Q: What does DFT (r2SCAN) give for orthorhombic NaMgSn in Imm2, No. 44?
A: The ΔHf is -0.2 eV atom⁻¹.

Q: What does r2SCAN+rVV10 give for Ba2In in Pnma?
A: The ΔHf is -0.4 eV atom⁻¹.

Task: estimate the DFT (r2SCAN) result for tetragonal Ag₃Ge in I4/mmm, No. 139.
Answer: ΔHf 0.1 eV atom⁻¹

Q: What does B3LYP give for tetragonal Cu₂CdSiTe₄ in I-42m, No. 121?
A: The ΔHf is -0.3 eV atom⁻¹.

Q: What does hybrid DFT (HSE06) give for monoclinic Cu₂Ta₄O₁₁ in C2/c, No. 15?
A: The ΔHf is -2.5 eV atom⁻¹.

Q: What does DFT (r2SCAN) give for BaLaSb in I4/mmm?
A: The ΔHf is -1.1 eV atom⁻¹.

Task: estimate the DFT (r2SCAN) result for Heusler Ni₂MnGe in Fm-3m, No. 225.
Answer: ΔHf -0.3 eV atom⁻¹

Task: estimate the DFT (r2SCAN) result for YMgTl in P63/mmc.
Answer: ΔHf -0.4 eV atom⁻¹

Q: What does DFT (r2SCAN) give for orthorhombic TlCuZrS₃ in Cmcm, No. 63?
A: The ΔHf is -1.2 eV atom⁻¹.

Task: estimate the DFT (r2SCAN) result for orthorhombic CaMgAu in Pnma, No. 62.
Answer: ΔHf -0.7 eV atom⁻¹

Task: estimate the DFT (r2SCAN) result for tetragonal Sc₃AgO in P4/mbm, No. 127 (spin polarization neglected).
Answer: ΔHf -1.4 eV atom⁻¹

Q: What does DFT (r2SCAN) give for monoclinic Zr₈C₃O₂ in C2/m, No. 12?
A: The ΔHf is -1.4 eV atom⁻¹.

Q: What does r2SCANh give for double perovskite Ba₂InSbO₆?
A: The ΔHf is -2.4 eV atom⁻¹.

Task: estimate the DFT (r2SCAN) result for NaGd2Se3 in C2/m.
Answer: ΔHf -2.0 eV atom⁻¹

Q: What does DFT (r2SCAN) give for orthorhombic Zn₂VO₄ in Imma, No. 74?
A: The ΔHf is -2.0 eV atom⁻¹.

Q: What does DFT (r2SCAN) give for monoclinic CsAg(SeO₄)₂ in C2/m, No. 12?
A: The ΔHf is -0.8 eV atom⁻¹.

Q: What does r2SCAN+rVV10 give for tetragonal Y₅SiTe₄ in I4/m, No. 87?
A: The ΔHf is -1.5 eV atom⁻¹.

Q: What does DFT (r2SCAN) give for orthorhombic NaCuHfSe₃ in Pnma, No. 62?
A: The ΔHf is -1.2 eV atom⁻¹.

Q: What does r2SCAN+rVV10 give for monoclinic NbTe₃ in P2₁/m, No. 11?
A: The ΔHf is -0.4 eV atom⁻¹.

Q: What does DFT (r2SCAN) give for Ni3Zn5 in Cmmm?
A: The ΔHf is -0.2 eV atom⁻¹.

Task: estimate the revTPSS result for D03 TaW₃.
Answer: ΔHf -0.1 eV atom⁻¹

Task: estimate the DFT (r2SCAN) result for cubic CuIr₂S₄.
Answer: ΔHf -0.5 eV atom⁻¹

Measurements on TiO2 (phase not stated) find a formation enthalpy of -3.246 eV/atom (298.15 K).
Task: estimate the hybrid DFT (HSE06) result for TiO₂-II.
Answer: ΔHf -3.2 eV atom⁻¹

Q: What does r2SCAN+U give for triclinic ZnV₁₃O₁₈ in P1, No. 1?
A: The ΔHf is -2.3 eV atom⁻¹.